Calculations on V2In (space group I4/mmm, tetragonal) with HSEsol yield a N(E) within ~0.2 eV of EF of 0.438 states/eV per atom and an average band velocity magnitude at EF of 5.504 10⁵ m/s.
Calculations on CdSc2ZrO (space group P4/mmm, tetragonal) with WC yield a N(E) within ~0.2 eV of EF of 0.540 states/eV per atom.
With DFT (PBEsol), we obtain for Au3InSb2 (space group I4/mmm) a N(E) within ~0.2 eV of EF of 0.426 states/eV per atom.
Calculations on Ca3GaO (space group Pm-3m, cubic) (+1.6% isotropic strain within the (001) plane) with HSEsol yield a N(E) within ~0.2 eV of EF of 0.512 states/eV per atom.
With DFT (r2SCAN), we obtain for VIrGa (space group P-62m) a N(E) within ~0.2 eV of EF of 0.480 states/eV per atom.
Calculations on TaZn5 (space group P-62m, hexagonal) (fixed TaAu5 cell) with DFT-LDA yield a N(E) within ~0.2 eV of EF of 0.806 states/eV per atom.
With vdW-DF, we obtain for Mg2NbPd3 (space group P4/mmm, tetragonal) (+2% (100) biaxial strain, out-of-plane dimension fixed) a N(E) within ~0.2 eV of EF of 0.469 states/eV per atom and a mean in-plane stress (negative in compression) of 4.483 GPa.
With DFT (r2SCAN), we obtain for Z-phase NbCrN a N(E) within ~0.2 eV of EF of 0.362 states/eV per atom.
With PBEsol+SOC, we obtain for Sc6RuP2 (space group P-62m, hexagonal) a N(E) within ~0.2 eV of EF of 1.165 states/eV per atom.
Calculations on Ti2YS (space group R3m) with r²SCAN+SOC yield a N(E) within ~0.2 eV of EF of 1.157 states/eV per atom and an average band velocity magnitude at EF of 1.774 10⁵ m/s.
Calculations on AgCuPS4 (space group I-4, tetragonal) (-4.5% (001) biaxial strain, out-of-plane dimension fixed) with r²SCAN+rVV10 yield a N(E) within ~0.2 eV of EF of 0.692 states/eV per atom, an elastic strain energy of 26.62 meV atom⁻¹ and a mean in-plane stress (negative in compression) of -4.739 GPa.
With hybrid DFT (HSE06), we obtain for zirconium sulfocarbide MAX phase (space group P6_3/mmc, hexagonal) (+3% isotropic strain within the (10-10) plane) a N(E) within ~0.2 eV of EF of 0.188 states/eV per atom.
Calculations on In3AlBi4 (space group R3m) (on the lattice of In3AlSb4) with hybrid DFT (HSE06) yield a N(E) within ~0.2 eV of EF of 0.025 states/eV per atom.
Calculations on Mg2La2Pd (space group I4/mmm) with OFR2 yield a N(E) within ~0.2 eV of EF of 0.884 states/eV per atom.
With SCAN+rVV10, we obtain for Ge3SeS5 (space group R3, rhombohedral) (fixed Pt3SeS5 cell) a N(E) within ~0.2 eV of EF of 0.074 states/eV per atom.
With rev-vdW-DF2, we obtain for SrNiSi (space group P4/nmm, tetragonal) a N(E) within ~0.2 eV of EF of 0.598 states/eV per atom.
Calculations on VPt3 (space group Pm-3m, cubic) (uniaxial strain ε = -1.5% along [001]) with r²SCAN+SOC yield a N(E) within ~0.2 eV of EF of 0.938 states/eV per atom, a highest spin magnetic moment among all atomic sites of 1.678 Bohr magnetons and a maximum on-site orbital magnetic moment (absolute value) of 0.052 Bohr magnetons. Measurements on unstrained VPt3 (phase not stated) find an ordered moment of 1 μB (for V, 1.7 K, atomically ordered).
Calculations on Ta4NbCN4 (space group P3m1) with DFT-LDA yield a N(E) within ~0.2 eV of EF of 0.297 states/eV per atom.
Calculations on LaPt2Zn3 (space group P6/mmm, hexagonal) (fixed SrPt2Zn3 cell) with WC yield a N(E) within ~0.2 eV of EF of 0.499 states/eV per atom.
Calculations on YAuZnAl2 (space group I4mm, tetragonal) (fixed YCuZnAl2 cell) with r²SCAN+SOC yield a N(E) within ~0.2 eV of EF of 0.324 states/eV per atom.
Calculations on Be5Ti (space group P6/mmm, hexagonal) with HISS yield a N(E) within ~0.2 eV of EF of 0.217 states/eV per atom, a polycrystalline shear modulus in the Voigt-Reuss-Hill approximation of 142.4 GPa, an isotropic Young's modulus in the Voigt–Reuss–Hill (VRH) scheme of 316.8 GPa, an elastic stiffness c11 of 294.6 GPa, an elastic stiffness c12 of 78.49 GPa and an elastic stiffness c13 of 40.42 GPa.
With DFT (r2SCAN), we obtain for AgCu5 (space group P-62m, hexagonal) (fixed AgZn5 cell) a N(E) within ~0.2 eV of EF of 0.313 states/eV per atom.
Calculations on dihafnium sulfide (space group P6_3/mmc, hexagonal) (+2.4% (10-10) biaxial strain, out-of-plane dimension fixed) with rSCAN (remark: doubtful) yield a N(E) within ~0.2 eV of EF of 0.483 states/eV per atom.
With OFR2, we obtain for A15 trichromium silicide (-3% (111) biaxial strain, out-of-plane dimension fixed) a N(E) within ~0.2 eV of EF of 0.615 states/eV per atom, an elastic strain energy of 44.20 meV atom⁻¹ and a mean in-plane stress (negative in compression) of -22.91 GPa.
Calculations on ZrMoC (space group P31m, trigonal) (fixed TiMoC cell) with WC yield a N(E) within ~0.2 eV of EF of 0.557 states/eV per atom.
With hybrid DFT (HSE06), we obtain for ordered AuCd0.5Zn0.5 (space group P4/mmm, tetragonal) a N(E) within ~0.2 eV of EF of 0.218 states/eV per atom.
With DFT (r2SCAN), we obtain for VCo3Ga2 (space group P4/mmm, tetragonal) a N(E) within ~0.2 eV of EF of 0.651 states/eV per atom.
Calculations on β-manganese monoboride (+2% isotropic strain within the (100) plane) with TM yield a N(E) within ~0.2 eV of EF of 0.369 states/eV per atom, a spin polarization near the Fermi level of 21.53 % and a highest spin magnetic moment among all atomic sites of 2.047 Bohr magnetons.
With LAK, we obtain for SrTiPt (space group P4/nmm, tetragonal) a N(E) within ~0.2 eV of EF of 0.996 states/eV per atom.
Calculations on dinickel germanide (space group P6_3/mmc, hexagonal) (+2% isotropic strain within the (0001) plane) with hybrid DFT (HSE06) yield a N(E) within ~0.2 eV of EF of 0.419 states/eV per atom, an elastic strain energy of 11.40 meV atom⁻¹ and a mean in-plane stress (negative in compression) of 7.620 GPa.
Calculations on CaPd2PGe (space group I4mm, tetragonal) with rev-vdW-DF2 yield a N(E) within ~0.2 eV of EF of 0.473 states/eV per atom.
With HSEsol, we obtain for Y3Si2 (space group R-3m, rhombohedral) a N(E) within ~0.2 eV of EF of 0.894 states/eV per atom.